formula, space group, case, functional, remark, result, experiment
hexagonal PbSe (lead selenide), P6_3/mmc, -, r²SCAN+rVV10, doubtful: the gap is so narrow that the bands may be crossed or inverted, calculated E_gap 0.13 eV, PbSe (Fm-3m): band gap = 0.28 eV (300 K)
hexagonal CoPdNi2 intermetallic, P-6m2, "substitutional Zn on the Pd site (Zn_Pd), 1/9 substitution", r2SCAN, -, cell parameter a 2.569 Å; c-axis length 8.267 Å; mean distance between the dopant and its 12 nearest neighbours 2.599 Å; change in average atomic volume -0.557 %, -
cubic MgTiZn2 intermetallic, Fm-3m, -, r²SCAN+D3(BJ), -, atomic volume 15.5 Å3/atom, -
Pt5Cu2Ga, Pbam, "(100) surface, 13.4 Å film", HISS, -, calculated E_gap 0.00 eV, -
hexagonal CuCNS, P6_3mc, "substitutional Be on the Cu site (Be_Cu), 1/8 substitution", PBEsol, doubtful, total spin magnetic moment of the cell 0.228 μ_B; maximum local spin moment 0.018 μ_B, -
tetragonal Pd5Au2Cu intermetallic, I4/mmm, -, EAM (force field), -, elastic stiffness coefficient c44 64.11 GPa; Poisson's ratio (Hill) 0.386, -
tetragonal TaCu2Zn3 intermetallic, P4/mmm, "(110) surface, 8.0 Å thick", HSEsol+SOC, -, E_vac − EF 4.43 eV, -
monoclinic Tl5BiSe4 (thallium bismuth selenide), C2/m, "(010) surface, 6.4 Å thick", HSE06, -, electron affinity (EA) 4.16 eV, -
tetragonal Ru2Al3 intermetallic, I4/mmm, "substitutional W on the Ru site (W_Ru), 1/10 substitution", LDA, -, mean density of states in a window of roughly ±0.4 eV centred on EF 0.325 states/eV per atom, -
tetragonal Ga2GeS, I-42d, -, r2SCAN, -, atomic volume 22.2 Å3/atom, -
PtTe5, -, "(100) film, about 10 Å thick, with Se for the outermost Te", PBEsol, -, calculated E_gap 0.00 eV, -
hexagonal SrTa4O11 (strontium tantalum oxide), P6_322, "substitutional Sc on the Ta site (Sc_Ta) (site 1 of 2), 1/8 substitution", r²SCAN+rVV10, -, energy of substitution 4.61 eV, -
Ag5In2Sn, Pmmm, "neutral Ag-on-Sn antisite, 32-atom cell, from the pure elements", HSE06, doubtful: it includes the strain energy of another functional's geometry, energy of formation -0.40 eV, -
stannite-type Cu2ZnGeSe4, -, "substitutional Sn on the Cu site (Sn_Cu), 1/8 substitution", LDA, doubtful: it includes the strain energy of another functional's geometry, energy of substitution 1.78 eV, -
YbMgGe, Pnma, "neutral Yb vacancy, 24-atom cell", HSE06, -, mean density of states in a window of roughly ±0.4 eV centred on EF 0.408 states/eV per atom, -
tetragonal CaCuBi2 intermetallic, P4/nmm, "substitutional Sn on the Bi site (Sn_Bi) (8-fold site), 1/16 substitution", PET-OMat-S (machine-learned potential), -, energy of substitution 0.09 eV, -
monoclinic Ni2AuAgSn4 intermetallic, C2/m, -, r2SCAN, -, separation of the closest pair of atoms 2.610 Å, -
orthorhombic BaZn2 intermetallic, Imma, "(110) surface, 6.3 Å thick", r2SCAN, -, E_vac − EF 2.70 eV, -
orthorhombic Co2Ge (cobalt germanide), Pnma, "(100) surface, 4.9 Å thick", PBEsol, doubtful, electron spin polarization in an energy window around EF -56.89 %, -
orthorhombic BaAg2GeS4, I222, "(001) surface, 15.9 Å thick", PBEsol, -, surface energy 0.33 J/m^2, -
Y4Ru3Ni, I4/mmm, "(100) surface, 9.5 Å film", HISS, -, mean density of states in a window of roughly ±0.2 eV centred on EF 0.514 states/eV per atom, -
theta-Al2O3, -, "substitutional H on the O site (H_O) (site 1 of 3), 8.33% H substitution", HSE06, -, cell parameter a 11.71 Å; unit-cell parameter b 2.909 Å; c-axis length 5.808 Å; mean distance between the dopant and its 3 nearest neighbours 1.860 Å; change in average atomic volume 1.522 %, -
cubic Eu2RuH6 (europium ruthenium hydride), Fm-3m, "(110) surface, 5.2 Å thick", r2SCAN, -, maximum local spin moment 6.557 μ_B, -
YSc4AlN6, Cm, "Se substituting for N (next to 1 Al, 3 Sc and 2 Y), 1 in 12", mBJ, -, calculated largest eigenvalue gap in the neighborhood of the Fermi level 1.150 eV; calculated HOMO-LUMO gap 0.000 eV, -
tetragonal Ca2Ag5Zn2 intermetallic, P4/mmm, "substitutional Au on the Zn site (Au_Zn), 1/8 substitution", WC, doubtful: it includes the strain energy of another functional's geometry, energy of substitution -0.36 eV, -
Nb2WMo, F-43m, "(110) surface, 6.8 Å film", PBEsol, doubtful, mean density of states in a window of roughly ±0.2 eV centred on EF 1.040 states/eV per atom, -
orthorhombic Ga2Al2As3Sb, Cmm2, "neutral vacancy on the As sublattice (V_As) (site 1 of 2), 32-atom supercell", HSE06, -, calculated largest eigenvalue gap in the neighborhood of the Fermi level 0.795 eV; calculated HOMO-LUMO gap 0.000 eV, -
La6Bi2AsTe3, P-1, -, PBEsol, -, mean density of states in a window of roughly ±0.4 eV centred on EF 0.463 states/eV per atom, -
monoclinic RbLiMoO4 (rubidium lithium molybdenum oxide), Cc, "substitutional Pb on the Li site (Pb_Li), 1/4 substitution", HSE06, -, mean distance between the dopant and its 4 nearest neighbours 2.375 Å; change in average atomic volume 5.452 %, -
tetragonal GaAl3As4 (gallium aluminum arsenide), I-42m, "neutral Ga-on-Al antisite defect (Ga_Al) (site 2 of 2), 32-atom supercell", r²SCAN0, -, calculated HOMO-LUMO gap 2.873 eV, -
tetragonal Hf2Cu2Ga intermetallic, P4/mbm, -, MACE-MPA-0 (machine-learned potential), -, atomic volume 16.8 Å3/atom, -
tetragonal Mg2AuIn intermetallic, P4/mmm, "substitutional Cu on the Mg site (Cu_Mg), 1/16 substitution", SevenNet-l3i5 (machine-learned potential), -, energy of substitution 0.74 eV, -